{"compound": "tetragonal Mn₃Pd₄Al", "space_group": "I4/mmm, No. 139", "method": "DFT-r2SCAN", "site moments (Pd) [μB]": 0.10, "site moments (Al) [μB]": -0.04}
{"compound": "monoclinic Pd₃Au₂Sb₂", "space_group": "C2/m, No. 12", "method": "DFT-r2SCAN", "bulk modulus [GPa]": 120}
{"compound": "orthorhombic ZrCo₅P₂", "space_group": "Immm, No. 71", "method": "DFT-r2SCAN", "magnetic moment [μB per atom]": 0.0}
{"compound": "orthorhombic La₂Cu₂O₅", "space_group": "Pbam, No. 55", "method": "DFT-r2SCAN", "mean spins with what they induce (Cu) [μB]": 0.66}
{"compound": "monoclinic Pt₈ZnB₂", "space_group": "C2/m, No. 12", "method": "DFT-r2SCAN", "interband ε2 (3 eV)": 12, "interband ε2 (5 eV)": 9.0}
{"compound": "triclinic CsHS₆", "space_group": "P-1, No. 2", "method": "r²SCAN+rVV10", "mean Bader charge (Cs) [e]": 0.84, "mean Bader charge (H) [e]": 0.18, "mean Bader charge (S) [e]": -0.17}
{"compound": "monoclinic Y₆SnAs₂Te₃", "space_group": "C2/m, No. 12", "method": "r²SCAN+rVV10", "elastic constant (C44) [GPa]": 71.6, "elastic constant (C55) [GPa]": 37.5, "elastic constant (C66) [GPa]": 32.4, "elastic constant (C15) [GPa]": 19.4, "elastic constant (C25) [GPa]": -9.4, "elastic constant (C35) [GPa]": -7.0}
{"compound": "tetragonal Mn₃Pt₁₂In", "space_group": "P4/mmm, No. 123", "method": "DFT-r2SCAN", "electrons per atom (filled shells, Mn 3d)": 5.5, "band centre from the Fermi level (filled shells, Mn 3d) [eV]": -2.86, "electrons per atom (filled shells, Pt 5d)": 9.0, "band centre from the Fermi level (filled shells, Pt 5d) [eV]": -3.39, "electrons per atom (filled shells, In 5s)": 1.2, "band centre from the Fermi level (filled shells, In 5s) [eV]": -6.57}
{"compound": "La8Ir3PdAu4", "space_group": "R-3m", "method": "DFT-r2SCAN", "resistivity times mean free path along worst axis [×10⁻¹⁶ Ω m²]": 24.5}
{"compound": "CaZn2Si2", "space_group": "P4/nmm", "method": "DFT-r2SCAN", "plasma frequency [eV]": 4.95, "rms Fermi velocity [×10⁵ m/s]": 10.1, "resistivity times mean free path [×10⁻¹⁶ Ω m²]": 22.0, "lowest plasma frequency [eV]": 1.85, "highest plasma frequency [eV]": 5.92, "resistivity times mean free path along best axis [×10⁻¹⁶ Ω m²]": 15.8}
{"compound": "monoclinic (N₂H₆)(HPO₃F)₂", "space_group": "C2/c, No. 15", "method": "r²SCAN+rVV10", "energy above hull [meV/atom]": 63, "cohesive energy [eV/atom]": 4.15, "density [g/cm³]": 2.03}
{"compound": "monoclinic Ba₂Pd₂Zn₃", "space_group": "C2/m, No. 12", "method": "DFT-r2SCAN", "interband ε2 (3 eV)": 8.3, "interband ε2 (5 eV)": 4.1}
{"compound": "hexagonal K₆Na₃GaSb₄", "space_group": "P6₃/mmc, No. 194", "method": "r²SCAN+rVV10", "hole mass (in the ab plane) [m_e]": 9.0, "hole mass (along c) [m_e]": 0.42}
{"compound": "trigonal Zr₁₀GeSb₆", "space_group": "P-31m, No. 162", "method": "DFT-r2SCAN", "elastic constant (C11) [GPa]": 222, "elastic constant (C12) [GPa]": 85.8, "elastic constant (C13) [GPa]": 60.0, "elastic constant (C33) [GPa]": 229, "elastic constant (C44) [GPa]": 52.5, "elastic constant (C15) [GPa]": 12.3}
{"compound": "tetragonal CaLa₂Te₄", "space_group": "I-42d, No. 122", "method": "r²SCAN+rVV10", "bulk over shear modulus": 1.86, "longitudinal sound speed [km/s]": 3.69, "transverse sound speed [km/s]": 2.06, "mean sound speed [km/s]": 2.30, "Debye temperature [K]": 215, "minimum lattice thermal conductivity [W/(m K)]": 0.43}
{"compound": "triclinic Sr₅La₃Mn₄W₄O₂₄", "space_group": "P1, No. 1", "method": "r²SCAN+U shifted to the HSE06 gap", "refractive index at long wavelengths": 2.26, "electronic permittivity": 5.09, "refractive index at 589 nm": 2.26, "birefringence at long wavelengths": 0.027, "birefringence at 589 nm": 0.174, "onset of direct absorption at 1 per μm [eV]": 1.43}